Calculated properties

Ba₂CaPd₃Bi₄ (space group P4̄m2); r2SCAN+rVV10; imaginary dielectric function ε_2 (interband only) at 0.5 eV 52; imaginary dielectric function ε_2 (interband only) at 0.75 eV 30; imaginary dielectric function ε_2 (interband only) at 1 eV 26; imaginary dielectric function ε_2 (interband only) at 1.25 eV 12; imaginary dielectric function ε_2 (interband only) at 1.5 eV 7.1; imaginary dielectric function ε_2 (interband only) at 2 eV 8.5
Ba₃Pd₂As₂ (space group Immm); r2SCAN+rVV10; imaginary dielectric function ε_2 (interband only) at 3 eV 9.5; imaginary dielectric function ε_2 (interband only) at 5 eV 5.4
Ni₂Ru₂Rh (space group C2/m); r²SCAN; imaginary dielectric function ε_2 (interband only) at 0.5 eV 147; imaginary dielectric function ε_2 (interband only) at 0.75 eV 123; imaginary dielectric function ε_2 (interband only) at 1 eV 100; imaginary dielectric function ε_2 (interband only) at 1.25 eV 85; imaginary dielectric function ε_2 (interband only) at 1.5 eV 73; imaginary dielectric function ε_2 (interband only) at 2 eV 41
La₄CoSnSb (space group Cmcm); r²SCAN; imaginary dielectric function ε_2 (interband only) at 3 eV 12; imaginary dielectric function ε_2 (interband only) at 5 eV 9.2